Computed values

compound; symmetry; theory; result
KSn2(AsO4)3; R-3c, rhombohedral; DFT-r2SCAN; "electron effective mass in the ab plane 0.34 m_0; electron effective mass along [001] 0.37 m_0"
MgHfN2; R-3m; DFT-r2SCAN; "electron effective mass in the ab plane 0.36 m_0; electron effective mass along [001] 0.41 m_0"
C3H7N4Cl; C2/c; r²SCAN+rVV10; "m_e* at 2° from a 1.9 m_0; m_e* (2° from c*) 2.8 m_0; b-axis electron effective mass 28 m_0"
C18H8S6; P21/c, monoclinic; r²SCAN+rVV10; "electron effective mass along [100] 2.7 m_0; b-axis electron effective mass 3.2 m_0; m_e* (⊥ ab) 41 m_0"